DFT results

HSE06 + SOC predicts that holes in orthorhombic Ca2GaS5Sc (Cmc21) has a maximum power factor divided by relaxation time at 300 K of 6.2 ×10¹⁰ W/(m K² s), a maximum power factor divided by relaxation time at 600 K of 16 ×10¹⁰ W/(m K² s) and a maximum power factor divided by relaxation time at 900 K of 25 ×10¹⁰ W/(m K² s).
r²SCAN + SOC gives holes in Mg8ZnN6 (P63/mcm) a maximum power factor divided by relaxation time at 300 K of 19 ×10¹⁰ W/(m K² s), a maximum power factor divided by relaxation time at 600 K of 36 ×10¹⁰ W/(m K² s) and a maximum power factor divided by relaxation time at 900 K of 48 ×10¹⁰ W/(m K² s).
r²SCAN + SOC predicts that mobile electrons in tetragonal As4BeCdSn2 (I-42m) (remark: The undoped crystal's own electrons and holes change the coefficient by 10 μV/K or more up to 10¹⁸ per cm³ at 600 K and up to 10¹⁹ at 900 K, and the second set's often at heavier doping and lower temperature too. Those values hang on the gap, and on giving electrons and holes the same relaxation time. r2SCAN usually makes a gap too narrow. HSE06 gives these bands a gap of 0.60 eV) has a maximum power factor divided by relaxation time at 300 K of 3.9 ×10¹⁰ W/(m K² s), a maximum power factor divided by relaxation time at 600 K of 11 ×10¹⁰ W/(m K² s) and a maximum power factor divided by relaxation time at 900 K of 21 ×10¹⁰ W/(m K² s).
HSE06 + SOC predicts that holes in cubic Ba2CaO6W (Fm-3m) has a maximum power factor divided by relaxation time at 300 K of 34 ×10¹⁰ W/(m K² s), a maximum power factor divided by relaxation time at 600 K of 57 ×10¹⁰ W/(m K² s) and a maximum power factor divided by relaxation time at 900 K of 65 ×10¹⁰ W/(m K² s).